Calculated properties

Compound; Space group; System; expt.; Functional; Calculated minimum vertical band gap [eV]
Cs₂CaSnBr₆; P4/mmm, tetragonal; -; -; MS2; 1.418
ordered W₀.₅Mo₀.₅Te₂; P6̄m2, hexagonal; -; -; LDA; 1.018
wurtzite GaAs; P63mc; -; GaAs (F-43m): band gap = 1.4 eV (300 K); GW (G0W0@PBE); 0.839
ordered PbSe₀.₇₅S₀.₂₅; Pm3̄m, cubic; -; -; HSE06@PBE; 0.684
CdZnW₂O₈; P2, monoclinic; +1% uniaxial deformation along [010]; -; HSE06@PBE; 4.761
MgCdHg₃ZnTe₆; P1, triclinic; -; -; HSE06@PBE; 0.916
In₂Ga₂SSe₃; -; nanosheet, both in-plane lattice constants changed by +1.5%; -; PBE; 1.666
GeBiSbS₄; -; nanosheet, both in-plane lattice constants changed by +1%; -; PBEsol; 0.951
ZrSi₃O₈; P4̄m2, tetragonal; at 12 GPa; -; RPBE; 3.453
KInS2; R-3m; +1.5% biaxial strain in the (0001) plane, other dimensions held; -; HSE06@PBE; 2.972
CaBrCl; P2/m, monoclinic; -; -; rSCAN; 5.392
Si3Ge5; P-43m; -1% biaxial strain in the (001) plane; -; LDA; 0.424
BaK₂S₂; P3̄m1, trigonal; -; -; PBE0; 4.600
LuPb₂TaO₆; P4/mmm, tetragonal; -; -; AM05; 1.060
1T-SnSe₂; P3̄m1, trigonal; -1.2% (0001) biaxial strain; unstrained SnSe2 (CdI2 type, P-3m1): smallest direct gap = 1.62 eV (single crystal, 300 K, forbidden direct transitions, optical absorption edge); PBE0; 2.442
Y₄Sb₂Se₃; P4̄3m, cubic; lattice fixed to that of Y₄Sb₂Te₃; -; PBE; 0.411